Calculated properties

## SrPtSn(101) slab (space group Pnma)
r²SCAN+rVV10 results
workfunction: 2.58 eV

## Mg$_{4}$ZnSe$_{5}$ (space group R3m)
DFT-r2SCAN results
average volume per atom: 25.6 Å3/atom

## K$_{2}$NaGaP$_{2}$ (space group Ibam)
Boltzmann equation in r²SCAN results
proportion of κ$_{L}$ due to wave-like phonon tunnelling at 300 K (Boltzmann equation, r2SCAN): 6.99 %
r2SCAN Boltzmann-transport lattice thermal conductivity anisotropy (highest/lowest direction) at 300 K: 2.23
smallest eigenvalue of the κ$_{L}$ tensor at 300 K (r2SCAN-BTE): 1.43 W/(m K)
r2SCAN Boltzmann-equation mean phonon linewidth relative to frequency at 300 K: 2.14 %
avg. lattice thermal conductivity (LTC) at 300 K with the r2SCAN meta-GGA: 2.3 W/(m K)

## LuOs$_{2}$Si$_{2}$ (space group I4/mmm)
r²SCAN, at 300 K with vibrations results
vibrationally corrected r²SCAN volume at 300 K: 16.40 Å3/atom

## Mn5OF11 (space group P1)
r²SCAN+U results
modulus of elasticity in shear: 22 GPa
Young's modulus: 54 GPa

## Mg$_{2}$(BO$_{3}$)F (space group Pnma)
DFT-PBEsol results
formation energy from the elements: -2.90 eV/atom

## Sb$_{5}$Se (space group Imm2)
r²SCAN+rVV10 results
bulk modulus: 43 GPa

## lutetium oxyselenide (Lu$_{2}$O$_{2}$Se) (space group P$\bar{3}$m1)
DFT-r2SCAN results
average volume per atom: 16.2 Å3/atom

## InGaBi$_{2}$(001) slab (space group P$\bar{4}$m2)
DFT-PBEsol results
workfunction: 4.34 eV

## tetradymite-type Bi2Te2Se (space group R-3m)
r²SCAN+rVV10 results
net spin moment: 0.00 μB per atom

## Zn$_{2}$SnSiN$_{4}$ (space group Pmn2$_{1}$)
DFT-r2SCAN results
net spin moment: 0.00 μB per atom

## In6WO12 (space group R-3)
DFT-r2SCAN results
electronic dielectric permittivity ε$_{el}$ (r2SCAN meta-GGA): 4.81